Relaxed structures from a DFT study of these cases:
- a 2-atom Pt cluster on monolayer 1T-PtSe2
- a single Pt adatom on monolayer 1T-PtSe2
- a 3-atom Pt cluster on monolayer 1T-PtSe2
- a 4-atom Pt cluster on monolayer 1T-PtSe2
- a 5-atom Pt cluster on monolayer 1T-PtSe2
- a 6-atom Pt cluster on monolayer 1T-PtSe2

They can include metastable forms and reference structures, such as a clean host or a free molecule. Learned potentials proposed many of the starting structures, and made any amorphous part.

A slab (Pt19Se32), relaxed in r2SCAN+rVV10:
51
Lattice="14.7368 0 0 7.3684 12.7624 0 0 0 21.2" pbc="T T F"
Se 3.678 2.117 2.006
Se 7.391 2.112 1.998
Se 11.052 2.118 1.999
Se 14.723 2.112 2
Se 5.546 5.309 1.958
Se 9.234 5.308 1.996
Se 12.887 5.322 2.005
Se 16.543 5.303 1.974
Se 7.373 8.515 2
Se 11.055 8.51 2.018
Se 14.731 8.506 2.012
Se 18.42 8.541 1.972
Se 9.213 11.702 2.019
Se 12.889 11.699 2.02
Se 16.577 11.709 2.009
Se 20.262 11.719 2.002
Pt 11.052 0.003 3.338
Pt 14.734 0.001 3.341
Pt 5.542 3.188 3.313
Pt 9.218 3.188 3.328
Pt 12.89 3.19 3.321
Pt 16.555 3.184 3.324
Pt 7.381 6.371 3.315
Pt 11.055 6.381 3.34
Pt 14.736 6.378 3.332
Pt 18.414 6.383 3.264
Pt 9.211 9.572 3.339
Pt 12.896 9.572 3.345
Pt 16.58 9.574 3.321
Pt 20.26 9.595 3.321
Pt 14.738 12.76 3.337
Pt 3.685 0.001 3.35
Se 3.688 4.274 4.587
Se 7.37 4.253 4.649
Se 5.51 7.434 4.584
Se 16.605 7.433 4.638
Se 1.838 1.07 4.667
Se 5.532 1.078 4.663
Se 9.21 1.065 4.661
Se 12.892 1.072 4.661
Se 14.728 4.25 4.658
Se 11.057 4.251 4.659
Se 9.203 7.44 4.66
Se 12.901 7.444 4.667
Se 7.365 10.634 4.664
Se 11.051 10.633 4.671
Se 14.745 10.632 4.666
Se 18.419 10.632 4.659
Pt 3.865 4.874 6.838
Pt 5.096 6.994 6.84
Pt 4.362 6.001 8.956

A slab (Pt19Se32), relaxed in r2SCAN+rVV10:
51
Lattice="14.7368 0 0 7.3684 12.7624 0 0 0 21.2" pbc="T T F"
Se 5.624 5.226 1.812
Se 3.74 2.094 1.918
Se 9.261 5.29 1.926
Se 16.628 5.261 1.855
Se 7.385 8.531 1.939
Se 18.416 8.538 1.93
Se 7.415 2.097 1.964
Se 11.082 2.139 1.998
Se 14.722 2.145 2.008
Se 9.21 11.704 1.995
Se 16.564 11.723 2.033
Se 20.265 11.712 1.99
Se 12.895 5.383 2.142
Se 11.064 8.519 2.091
Se 12.947 11.645 2.067
Se 14.661 8.477 2.174
Pt 5.575 3.161 3.24
Pt 3.795 6.318 3.163
Pt 7.382 6.363 3.204
Pt 3.693 0.006 3.304
Pt 11.067 0.017 3.325
Pt 14.736 0.012 3.323
Pt 1.87 3.178 3.271
Pt 9.233 3.192 3.295
Pt 14.878 6.278 3.336
Pt 5.527 9.571 3.286
Pt 9.186 9.587 3.337
Pt 16.594 9.606 3.337
Pt 7.392 0.024 3.362
Pt 12.895 3.204 3.368
Pt 10.998 6.393 3.413
Pt 12.843 9.566 3.506
Se 3.73 4.253 4.549
Se 16.753 7.331 4.488
Se 5.558 7.401 4.541
Se 1.865 1.082 4.616
Se 5.523 1.084 4.646
Se 7.379 4.267 4.575
Se 9.086 7.44 4.639
Se 7.339 10.64 4.634
Se 18.443 10.644 4.636
Se 9.236 1.091 4.665
Se 12.903 1.062 4.662
Se 11.032 4.246 4.689
Se 14.768 4.218 4.707
Se 10.969 10.717 4.708
Se 14.684 10.625 4.843
Se 12.24 7.711 5.121
Pt 14.179 6.719 5.821
Pt 15.731 8.854 6.033
Pt 16.653 6.37 6.603

A slab (Pt19Se32), relaxed in r2SCAN+rVV10:
51
Lattice="14.7368 0 0 7.3684 12.7624 0 0 0 21.2" pbc="T T F"
Se 11.027 2.057 1.911
Se 14.826 2.076 1.918
Se 9.152 5.356 1.87
Se 12.941 5.377 1.916
Se 7.282 2.035 1.965
Se 3.714 2.101 1.966
Se 5.488 5.324 1.997
Se 7.343 8.541 1.999
Se 11.087 8.63 1.971
Se 9.248 11.685 1.967
Se 12.918 11.683 2.02
Se 20.245 11.711 2.049
Se 16.557 5.326 2.05
Se 14.717 8.524 2.13
Se 18.387 8.528 2.076
Se 16.557 11.707 2.128
Pt 12.947 3.16 3.126
Pt 9.155 3.19 3.184
Pt 11.027 6.432 3.192
Pt 1.875 3.15 3.308
Pt 5.513 3.182 3.314
Pt 7.35 6.393 3.288
Pt 9.21 9.589 3.318
Pt 11.075 12.749 3.317
Pt 7.419 12.754 3.308
Pt 11.062 0.023 3.394
Pt 14.721 6.362 3.398
Pt 18.406 6.381 3.367
Pt 12.884 9.601 3.411
Pt 16.565 9.58 3.44
Pt 20.255 9.585 3.37
Pt 14.707 12.756 3.407
Se 11.063 4.245 4.335
Se 1.875 1.043 4.636
Se 7.38 4.253 4.588
Se 9.216 7.437 4.594
Se 5.5 1.08 4.682
Se 12.996 1.12 4.651
Se 9.292 1.192 4.743
Se 14.736 4.136 4.652
Se 3.684 4.237 4.663
Se 12.826 7.313 4.748
Se 5.536 7.437 4.668
Se 16.569 7.42 4.735
Se 7.381 10.645 4.667
Se 11.024 10.651 4.685
Se 18.436 10.658 4.735
Se 14.718 10.647 4.774
Pt 13.08 3.08 6.111
Pt 10.455 2.928 6.184
Pt 11.898 5.428 6.185

A slab (Pt19Se32), relaxed in r2SCAN+rVV10:
51
Lattice="14.7368 0 0 7.3684 12.7624 0 0 0 21.2" pbc="T T F"
Se 7.265 8.435 1.816
Se 18.314 8.414 1.82
Se 14.715 8.443 1.931
Se 16.561 11.716 1.929
Se 20.23 11.726 1.879
Se 7.378 2.164 2.013
Se 11.046 2.177 2.009
Se 16.548 5.225 2.027
Se 5.559 5.324 2.006
Se 12.922 11.69 2.006
Se 3.652 2.129 2.058
Se 14.758 2.154 2.05
Se 12.852 5.327 2.062
Se 9.232 5.384 2.083
Se 11.04 8.538 2.112
Se 9.248 11.643 2.055
Pt 20.171 9.546 3.121
Pt 16.569 9.553 3.212
Pt 7.389 0.016 3.311
Pt 11.042 0.009 3.26
Pt 5.534 3.214 3.344
Pt 7.33 6.431 3.329
Pt 14.735 6.361 3.334
Pt 18.395 6.356 3.265
Pt 9.035 9.491 3.263
Pt 12.948 9.568 3.348
Pt 22.082 12.732 3.284
Pt 1.838 3.171 3.44
Pt 9.214 3.226 3.358
Pt 12.888 3.195 3.366
Pt 11.07 6.42 3.444
Pt 11.096 12.733 3.378
Se 7.201 10.584 4.517
Se 18.407 10.612 4.518
Se 12.88 1.028 4.623
Se 9.231 1.068 4.635
Se 5.454 7.5 4.561
Se 16.591 7.455 4.586
Se 14.829 10.637 4.616
Se 1.826 0.882 4.721
Se 5.567 1.102 4.662
Se 11.054 4.249 4.718
Se 3.702 4.275 4.695
Se 7.368 4.303 4.683
Se 14.72 4.254 4.721
Se 12.951 7.462 4.699
Se 9.263 7.526 4.827
Se 11.564 10.844 4.934
Pt 9.617 9.895 5.816
Pt 9.007 12.22 6.637
Pt 8.553 10.206 8.001

A slab (Pt19Se32), relaxed in r2SCAN+rVV10:
51
Lattice="14.7368 0 0 7.3684 12.7624 0 0 0 21.2" pbc="T T F"
Se 5.634 5.216 1.818
Se 16.638 5.261 1.834
Se 3.747 2.084 1.938
Se 9.256 5.282 1.933
Se 7.393 8.528 1.937
Se 18.423 8.543 1.913
Se 7.409 2.096 1.974
Se 11.073 2.139 2.003
Se 14.721 2.155 2.01
Se 9.222 11.707 2.004
Se 16.554 11.74 2.029
Se 20.266 11.723 1.984
Se 12.881 5.374 2.125
Se 11.063 8.517 2.091
Se 14.659 8.486 2.139
Se 12.944 11.649 2.085
Pt 3.798 6.324 3.147
Pt 7.383 6.362 3.213
Pt 3.695 0.003 3.333
Pt 11.063 0.016 3.327
Pt 14.738 0.017 3.318
Pt 1.872 3.186 3.269
Pt 5.571 3.163 3.262
Pt 9.226 3.187 3.308
Pt 14.872 6.28 3.296
Pt 5.532 9.576 3.271
Pt 9.188 9.587 3.342
Pt 16.596 9.604 3.318
Pt 7.388 0.022 3.386
Pt 12.887 3.205 3.371
Pt 10.995 6.391 3.409
Pt 12.848 9.556 3.502
Se 16.739 7.339 4.453
Se 5.552 7.409 4.534
Se 1.853 1.095 4.625
Se 3.719 4.271 4.56
Se 7.375 4.27 4.591
Se 9.091 7.442 4.645
Se 7.336 10.645 4.633
Se 18.446 10.637 4.626
Se 5.525 1.087 4.671
Se 9.237 1.088 4.68
Se 12.903 1.059 4.662
Se 11.029 4.247 4.691
Se 14.754 4.239 4.699
Se 10.977 10.698 4.719
Se 14.706 10.588 4.833
Se 12.272 7.678 5.113
Pt 14.197 6.632 5.806
Pt 15.711 8.798 6.049
Pt 16.698 6.306 6.534

A slab (Pt19Se32), relaxed in PBEsol:
51
Lattice="14.8016 0 0 7.4008 12.8186 0 0 0 21.2933" pbc="T T F"
Se 11.068 2.05 1.931
Se 14.908 2.075 1.944
Se 9.179 5.381 1.889
Se 13.01 5.412 1.927
Se 7.302 2.028 2.02
Se 3.734 2.103 2.02
Se 5.509 5.343 2.046
Se 7.378 8.58 2.046
Se 11.146 8.687 2.018
Se 9.296 11.739 2.02
Se 16.634 5.348 2.094
Se 18.465 8.567 2.129
Se 12.979 11.736 2.093
Se 20.337 11.762 2.095
Se 14.777 8.568 2.191
Se 16.621 11.761 2.192
Pt 13.006 3.173 3.093
Pt 9.19 3.199 3.174
Pt 11.075 6.464 3.17
Pt 1.884 3.163 3.322
Pt 5.535 3.194 3.339
Pt 7.383 6.419 3.299
Pt 9.252 9.633 3.338
Pt 7.454 12.811 3.322
Pt 11.111 0.024 3.411
Pt 14.786 6.389 3.408
Pt 18.486 6.409 3.387
Pt 20.345 9.627 3.386
Pt 11.125 12.805 3.351
Pt 12.942 9.645 3.454
Pt 16.638 9.622 3.471
Pt 14.771 12.812 3.455
Se 11.117 4.265 4.268
Se 1.877 1.053 4.628
Se 13.047 1.147 4.615
Se 14.781 4.151 4.614
Se 7.42 4.268 4.567
Se 9.266 7.462 4.565
Se 5.52 1.09 4.693
Se 9.347 1.214 4.729
Se 3.696 4.257 4.654
Se 12.872 7.321 4.724
Se 16.639 7.447 4.725
Se 5.564 7.47 4.653
Se 7.413 10.693 4.653
Se 11.067 10.697 4.692
Se 18.522 10.707 4.726
Se 14.787 10.691 4.79
Pt 10.49 2.965 6.126
Pt 13.109 3.114 6.054
Pt 11.927 5.456 6.126

A slab (Pt19Se32), relaxed in rev-vdW-DF2:
51
Lattice="14.8747 0 0 7.4374 12.8819 0 0 0 21.3984" pbc="T T F"
Se 11.129 2.073 1.938
Se 14.969 2.093 1.944
Se 9.232 5.404 1.891
Se 13.067 5.428 1.937
Se 7.345 2.049 1.999
Se 3.751 2.118 1.995
Se 5.537 5.372 2.028
Se 7.412 8.62 2.028
Se 11.195 8.717 1.998
Se 9.338 11.795 1.995
Se 16.715 5.375 2.08
Se 18.559 8.608 2.11
Se 13.037 11.796 2.051
Se 20.437 11.821 2.08
Se 14.853 8.607 2.166
Se 16.707 11.818 2.166
Pt 13.071 3.189 3.147
Pt 9.237 3.216 3.21
Pt 11.13 6.494 3.208
Pt 1.894 3.179 3.338
Pt 5.562 3.211 3.348
Pt 7.419 6.451 3.318
Pt 9.297 9.68 3.347
Pt 7.491 12.873 3.338
Pt 11.166 0.023 3.428
Pt 14.86 6.421 3.428
Pt 18.578 6.441 3.401
Pt 13.005 9.693 3.449
Pt 20.445 9.675 3.402
Pt 11.179 12.869 3.352
Pt 14.842 12.875 3.449
Pt 16.72 9.669 3.478
Se 11.168 4.289 4.352
Se 7.448 4.291 4.62
Se 9.305 7.506 4.618
Se 1.893 1.054 4.67
Se 5.55 1.091 4.722
Se 13.116 1.139 4.679
Se 14.869 4.174 4.679
Se 3.717 4.277 4.699
Se 5.589 7.507 4.701
Se 7.451 10.745 4.698
Se 11.127 10.75 4.722
Se 9.386 1.212 4.779
Se 12.94 7.367 4.777
Se 16.723 7.487 4.771
Se 14.855 10.746 4.815
Se 18.611 10.758 4.771
Pt 10.555 2.961 6.231
Pt 13.201 3.113 6.16
Pt 12.009 5.48 6.233

A slab (Pt19Se32), relaxed in PBEsol:
51
Lattice="14.8016 0 0 7.4008 12.8186 0 0 0 21.2933" pbc="T T F"
Se 7.283 8.466 1.858
Se 18.391 8.451 1.874
Se 20.311 11.771 1.92
Se 14.785 8.48 1.975
Se 12.983 11.738 2.037
Se 16.632 11.766 1.975
Se 3.666 2.146 2.114
Se 7.408 2.179 2.065
Se 11.093 2.189 2.057
Se 14.826 2.173 2.098
Se 16.624 5.241 2.082
Se 5.583 5.348 2.069
Se 12.911 5.349 2.108
Se 9.268 5.416 2.14
Se 11.1 8.565 2.128
Se 9.291 11.703 2.065
Pt 20.26 9.587 3.14
Pt 9.084 9.53 3.23
Pt 16.638 9.596 3.233
Pt 7.418 0.015 3.323
Pt 11.089 0.009 3.274
Pt 18.475 6.383 3.289
Pt 22.18 12.787 3.278
Pt 5.557 3.23 3.372
Pt 9.253 3.244 3.379
Pt 12.945 3.21 3.384
Pt 14.802 6.387 3.35
Pt 7.363 6.468 3.362
Pt 13.003 9.606 3.351
Pt 11.141 12.784 3.376
Pt 1.845 3.181 3.476
Pt 11.124 6.451 3.46
Se 7.269 10.635 4.495
Se 18.488 10.661 4.507
Se 12.942 1.028 4.599
Se 5.585 1.092 4.647
Se 9.269 1.073 4.62
Se 5.474 7.538 4.559
Se 16.662 7.489 4.577
Se 14.879 10.687 4.602
Se 1.831 0.863 4.697
Se 3.718 4.295 4.695
Se 7.404 4.323 4.682
Se 11.103 4.271 4.708
Se 14.78 4.275 4.713
Se 13.011 7.498 4.68
Se 9.318 7.587 4.8
Se 11.595 10.885 4.909
Pt 9.647 9.915 5.789
Pt 9.03 12.259 6.586
Pt 8.618 10.261 7.983

A slab (Pt19Se32), relaxed in rev-vdW-DF2:
51
Lattice="14.8747 0 0 7.4374 12.8819 0 0 0 21.3984" pbc="T T F"
Se 7.327 8.516 1.841
Se 18.482 8.494 1.85
Se 20.414 11.834 1.905
Se 7.446 2.186 2.044
Se 11.149 2.199 2.039
Se 5.607 5.372 2.04
Se 14.854 8.522 1.959
Se 13.045 11.797 2.03
Se 16.714 11.825 1.958
Se 3.685 2.15 2.093
Se 14.899 2.178 2.08
Se 16.705 5.276 2.057
Se 9.318 5.439 2.116
Se 12.975 5.376 2.092
Se 11.146 8.614 2.135
Se 9.334 11.75 2.075
Pt 16.721 9.643 3.245
Pt 20.36 9.636 3.151
Pt 7.457 0.016 3.341
Pt 11.143 0.009 3.29
Pt 18.568 6.416 3.299
Pt 9.122 9.576 3.283
Pt 22.288 12.85 3.305
Pt 5.585 3.245 3.38
Pt 13.009 3.225 3.399
Pt 9.299 3.259 3.39
Pt 14.874 6.42 3.366
Pt 7.399 6.498 3.361
Pt 13.069 9.655 3.376
Pt 11.198 12.847 3.404
Pt 1.855 3.201 3.478
Pt 11.177 6.48 3.477
Se 7.279 10.687 4.549
Se 16.747 7.526 4.62
Se 5.505 7.573 4.597
Se 18.58 10.712 4.551
Se 13.002 1.035 4.651
Se 5.616 1.107 4.695
Se 9.316 1.079 4.666
Se 3.736 4.316 4.734
Se 7.439 4.348 4.718
Se 13.075 7.532 4.732
Se 14.962 10.74 4.651
Se 1.841 0.878 4.754
Se 11.157 4.29 4.753
Se 14.857 4.294 4.756
Se 9.358 7.599 4.866
Se 11.67 10.944 4.969
Pt 9.707 9.976 5.859
Pt 9.082 12.331 6.679
Pt 8.625 10.298 8.054

A slab (Pt20Se32), relaxed in r2SCAN+rVV10:
52
Lattice="14.7368 0 0 7.3684 12.7624 0 0 0 21.2" pbc="T T F"
Se 7.29 8.482 1.947
Se 11.027 8.463 1.938
Se 14.824 8.482 1.938
Se 18.364 8.515 1.932
Se 12.921 11.694 1.938
Se 7.356 2.139 2.017
Se 11.06 2.115 2.049
Se 3.682 2.185 1.993
Se 5.532 5.338 1.952
Se 9.203 5.303 2.002
Se 12.892 5.287 2.006
Se 16.576 5.336 1.952
Se 9.158 11.717 2.048
Se 16.588 11.665 2.029
Se 20.243 11.693 2.042
Se 14.767 2.1 2.114
Pt 3.715 0.033 3.248
Pt 12.923 9.519 3.22
Pt 7.364 0.003 3.318
Pt 5.515 3.244 3.325
Pt 9.204 3.189 3.347
Pt 7.356 6.382 3.31
Pt 11.048 6.366 3.316
Pt 14.748 6.375 3.293
Pt 18.417 6.406 3.267
Pt 9.179 9.534 3.282
Pt 16.599 9.545 3.339
Pt 20.213 9.545 3.306
Pt 12.897 3.182 3.379
Pt 16.604 3.266 3.357
Pt 22.064 12.732 3.437
Pt 18.409 12.752 3.372
Se 11.102 10.579 4.513
Se 5.503 7.437 4.625
Se 9.204 7.441 4.635
Se 12.909 7.441 4.608
Se 16.583 7.424 4.64
Se 5.538 1.138 4.687
Se 9.187 1.059 4.677
Se 12.87 1.057 4.726
Se 3.708 4.329 4.654
Se 7.365 4.274 4.658
Se 11.044 4.26 4.672
Se 14.739 4.285 4.679
Se 7.377 10.522 4.715
Se 18.415 10.614 4.685
Se 14.632 10.671 4.67
Se 2.08 1.179 4.769
Pt 8.469 12.216 6.012
Pt 3.828 0.305 6.227
Pt 12.829 10.976 6.28
Pt 10.294 10.514 6.726

A slab (Pt20Se32), relaxed in r2SCAN+rVV10:
52
Lattice="14.7368 0 0 7.3684 12.7624 0 0 0 21.2" pbc="T T F"
Se 20.21 11.729 1.832
Se 7.357 8.435 1.902
Se 11.157 8.448 1.921
Se 9.268 11.745 1.902
Se 11.037 2.183 1.993
Se 14.758 2.26 1.978
Se 9.201 5.327 2.047
Se 12.927 5.322 1.984
Se 16.59 5.311 2.027
Se 18.318 8.423 1.98
Se 14.75 8.478 1.984
Se 12.881 11.703 2.047
Se 16.523 11.684 1.994
Se 3.663 2.143 2.118
Se 7.34 2.144 2.068
Se 5.501 5.328 2.118
Pt 9.263 9.541 3.137
Pt 11.028 0.014 3.242
Pt 14.719 0.04 3.162
Pt 20.221 9.568 3.163
Pt 12.893 3.216 3.347
Pt 11.102 6.373 3.324
Pt 14.753 6.372 3.336
Pt 12.927 9.533 3.324
Pt 16.556 9.56 3.347
Pt 5.513 3.198 3.427
Pt 9.204 3.204 3.368
Pt 16.571 3.22 3.408
Pt 7.375 6.399 3.383
Pt 18.392 6.373 3.408
Pt 11.04 12.747 3.383
Pt 14.722 12.761 3.367
Se 7.35 10.647 4.343
Se 12.882 0.947 4.608
Se 9.297 7.503 4.649
Se 11.045 10.53 4.648
Se 18.517 10.705 4.609
Se 1.761 0.921 4.724
Se 5.513 1.043 4.728
Se 9.23 1.052 4.654
Se 7.379 4.275 4.728
Se 11.058 4.262 4.683
Se 14.716 4.269 4.7
Se 12.92 7.43 4.658
Se 16.556 7.455 4.701
Se 5.61 7.588 4.726
Se 14.733 10.627 4.683
Se 3.671 4.261 4.767
Pt 9.45 9.434 6.138
Pt 20.373 11.638 6.074
Pt 6.831 9.273 6.266
Pt 8.282 11.783 6.265

A slab (Pt20Se32, net moment 2 μB), relaxed in r2SCAN+rVV10:
52
Lattice="14.7368 0 0 7.3684 12.7624 0 0 0 21.2" pbc="T T F"
Se 3.715 2.106 1.975
Se 7.338 2.107 1.976
Se 11.027 2.11 1.982
Se 14.762 2.109 1.98
Se 5.526 5.321 2.014
Se 9.205 5.326 2.005
Se 16.584 5.326 2.004
Se 12.894 5.351 1.991
Se 7.363 8.51 2.022
Se 11.05 8.53 1.999
Se 14.738 8.53 1.999
Se 18.426 8.511 2.021
Se 9.219 11.69 2.001
Se 12.895 11.691 1.985
Se 16.572 11.691 2.001
Se 20.263 11.694 2.02
Pt 1.867 3.178 3.308
Pt 5.526 3.183 3.322
Pt 9.185 3.178 3.31
Pt 12.895 3.195 3.293
Pt 3.685 6.381 3.343
Pt 7.367 6.381 3.344
Pt 11.05 6.404 3.333
Pt 14.739 6.404 3.332
Pt 9.212 9.574 3.337
Pt 12.894 9.578 3.327
Pt 16.577 9.575 3.337
Pt 7.391 12.754 3.338
Pt 11.062 12.755 3.317
Pt 14.728 12.756 3.318
Pt 18.399 12.754 3.338
Pt 5.526 9.572 3.354
Se 5.526 1.057 4.646
Se 12.896 1.075 4.605
Se 11.031 4.253 4.602
Se 14.76 4.252 4.601
Se 1.861 1.066 4.651
Se 9.192 1.066 4.652
Se 3.685 4.243 4.655
Se 7.367 4.244 4.655
Se 5.526 7.441 4.674
Se 9.211 7.449 4.668
Se 16.577 7.449 4.667
Se 12.894 7.454 4.664
Se 7.376 10.636 4.675
Se 11.056 10.638 4.659
Se 14.732 10.638 4.659
Se 18.413 10.636 4.674
Pt 12.896 1.786 6.831
Pt 11.535 3.98 6.828
Pt 14.264 3.978 6.827
Pt 12.9 3.28 8.865

A slab (Pt20Se32, net moment 2 μB), relaxed in r2SCAN+rVV10:
52
Lattice="14.7368 0 0 7.3684 12.7624 0 0 0 21.2" pbc="T T F"
Se 3.712 2.114 1.992
Se 7.369 2.132 2.012
Se 11.025 2.115 1.993
Se 14.736 2.126 1.965
Se 5.526 5.317 2.025
Se 9.211 5.317 2.026
Se 12.89 5.349 1.991
Se 16.582 5.348 1.991
Se 7.369 8.509 2.026
Se 11.049 8.506 2.012
Se 14.737 8.535 1.98
Se 18.425 8.506 2.012
Se 9.235 11.68 1.992
Se 12.917 11.686 1.981
Se 16.557 11.687 1.982
Se 20.239 11.681 1.993
Pt 1.851 3.196 3.3
Pt 5.528 3.187 3.343
Pt 9.209 3.187 3.344
Pt 12.885 3.196 3.302
Pt 7.368 6.381 3.349
Pt 11.054 6.384 3.344
Pt 14.736 6.417 3.321
Pt 18.419 6.384 3.343
Pt 9.214 9.572 3.345
Pt 12.899 9.574 3.323
Pt 16.575 9.574 3.323
Pt 20.26 9.572 3.344
Pt 11.083 12.744 3.323
Pt 18.391 12.745 3.324
Pt 7.369 12.752 3.303
Pt 14.737 12.758 3.323
Se 1.856 1.057 4.594
Se 12.883 1.057 4.595
Se 14.738 4.271 4.592
Se 5.534 1.054 4.662
Se 9.203 1.054 4.662
Se 3.667 4.244 4.659
Se 11.069 4.244 4.661
Se 7.368 4.252 4.673
Se 5.524 7.445 4.672
Se 9.211 7.445 4.674
Se 12.899 7.456 4.662
Se 16.574 7.456 4.661
Se 11.065 10.633 4.663
Se 14.737 10.635 4.652
Se 18.409 10.633 4.662
Se 7.368 10.655 4.661
Pt 1.316 1.374 6.817
Pt 13.425 1.372 6.818
Pt 14.741 3.65 6.816
Pt 14.74 2.134 8.852

A slab (Pt20Se32), relaxed in r2SCAN+rVV10:
52
Lattice="14.7368 0 0 7.3684 12.7624 0 0 0 21.2" pbc="T T F"
Se 5.557 5.401 1.69
Se 7.337 8.714 1.735
Se 9.279 5.323 1.802
Se 18.377 8.718 1.807
Se 11.129 2.067 1.948
Se 11.115 8.537 1.91
Se 9.233 11.791 1.921
Se 20.235 11.821 1.925
Se 14.845 2.201 2.04
Se 12.97 5.317 1.975
Se 14.795 8.476 2.046
Se 7.288 2.044 2.125
Se 16.621 5.168 2.114
Se 12.912 11.709 2.117
Se 16.531 11.775 2.121
Se 3.685 2.195 2.265
Pt 3.77 6.486 2.959
Pt 7.408 6.489 3.024
Pt 9.257 3.19 3.182
Pt 5.555 3.474 3.212
Pt 11.08 6.389 3.212
Pt 9.211 9.607 3.165
Pt 20.243 9.684 3.181
Pt 14.74 0.026 3.277
Pt 12.924 3.197 3.305
Pt 12.92 9.535 3.347
Pt 16.62 9.58 3.348
Pt 11.074 0.029 3.369
Pt 14.788 6.333 3.367
Pt 11.038 12.714 3.441
Pt 14.682 12.75 3.533
Pt 1.846 3.15 3.631
Se 7.455 4.444 4.401
Se 5.573 7.503 4.419
Se 9.193 7.478 4.449
Se 11.044 4.273 4.545
Se 7.376 10.632 4.53
Se 12.889 7.398 4.627
Se 10.994 10.513 4.627
Se 12.926 1.084 4.653
Se 16.722 7.348 4.652
Se 18.461 10.653 4.656
Se 1.784 0.92 4.761
Se 9.107 1.24 4.77
Se 14.651 4.263 4.757
Se 14.77 10.53 4.751
Se 5.395 0.437 5.136
Pt 4.002 5.897 5.547
Pt 5.321 2.693 5.748
Se 3.12 3.689 5.802
Pt 7.863 2.79 6.233
Pt 6.244 4.97 6.377

A slab (Pt20Se32), relaxed in PBEsol:
52
Lattice="14.8016 0 0 7.4008 12.8186 0 0 0 21.2933" pbc="T T F"
Se 20.289 11.787 1.824
Se 7.393 8.45 1.912
Se 9.33 11.804 1.912
Se 11.087 2.211 2.034
Se 14.828 2.295 2.035
Se 13 5.347 2.04
Se 18.378 8.444 2.036
Se 11.225 8.474 1.954
Se 14.82 8.501 2.04
Se 16.58 11.725 2.034
Se 7.363 2.158 2.123
Se 16.67 5.33 2.113
Se 9.246 5.352 2.096
Se 12.939 11.749 2.096
Se 3.669 2.162 2.189
Se 5.513 5.355 2.189
Pt 14.785 0.041 3.125
Pt 9.312 9.579 3.103
Pt 20.309 9.608 3.125
Pt 11.073 0.016 3.224
Pt 11.157 6.399 3.343
Pt 12.988 9.57 3.343
Pt 7.382 -0.001 3.386
Pt 9.243 3.221 3.386
Pt 12.947 3.233 3.379
Pt 7.409 6.431 3.401
Pt 14.821 6.398 3.379
Pt 16.625 9.603 3.379
Pt 11.086 12.8 3.401
Pt 5.534 3.214 3.464
Pt 16.64 3.234 3.465
Pt 18.471 6.405 3.465
Se 7.389 10.689 4.257
Se 12.944 0.925 4.56
Se 9.278 1.053 4.628
Se 9.337 7.553 4.617
Se 11.079 10.569 4.617
Se 18.622 10.761 4.561
Se 1.745 0.888 4.705
Se 5.535 1.043 4.722
Se 7.414 4.299 4.721
Se 11.102 4.281 4.676
Se 14.771 4.289 4.721
Se 12.973 7.465 4.657
Se 16.623 7.496 4.721
Se 5.654 7.659 4.705
Se 14.794 10.678 4.676
Se 3.69 4.279 4.791
Pt 20.422 11.71 6.029
Pt 9.447 9.501 6.066
Pt 6.83 9.365 6.208
Pt 8.256 11.835 6.208

A slab (Pt20Se32), relaxed in rev-vdW-DF2:
52
Lattice="14.8747 0 0 7.4374 12.8819 0 0 0 21.3984" pbc="T T F"
Se 20.393 11.843 1.838
Se 7.428 8.504 1.916
Se 11.27 8.522 1.944
Se 9.365 11.859 1.916
Se 11.14 2.21 2.025
Se 14.896 2.289 2.014
Se 13.057 5.374 2.012
Se 14.89 8.549 2.012
Se 18.48 8.499 2.014
Se 16.671 11.791 2.025
Se 7.405 2.166 2.107
Se 9.289 5.376 2.081
Se 16.746 5.361 2.067
Se 13.004 11.811 2.081
Se 3.693 2.169 2.16
Se 5.546 5.378 2.16
Pt 9.357 9.626 3.147
Pt 14.857 0.04 3.17
Pt 20.409 9.656 3.171
Pt 11.13 0.015 3.264
Pt 7.42 -0.001 3.404
Pt 9.289 3.236 3.404
Pt 13.011 3.249 3.385
Pt 11.211 6.431 3.356
Pt 14.893 6.43 3.375
Pt 7.444 6.461 3.416
Pt 13.052 9.619 3.356
Pt 16.707 9.65 3.385
Pt 11.142 12.866 3.416
Pt 5.562 3.23 3.47
Pt 16.723 3.251 3.454
Pt 18.561 6.435 3.454
Se 7.427 10.741 4.336
Se 13.007 0.94 4.631
Se 18.705 10.809 4.631
Se 9.319 1.06 4.687
Se 11.161 4.303 4.72
Se 14.85 4.31 4.746
Se 13.042 7.499 4.695
Se 16.708 7.528 4.747
Se 9.385 7.583 4.674
Se 11.14 10.624 4.674
Se 14.869 10.726 4.72
Se 1.763 0.909 4.756
Se 5.561 1.051 4.767
Se 3.704 4.302 4.815
Se 7.448 4.32 4.767
Se 5.672 7.68 4.756
Pt 20.526 11.767 6.14
Pt 9.514 9.536 6.175
Pt 6.871 9.396 6.316
Pt 8.314 11.895 6.316
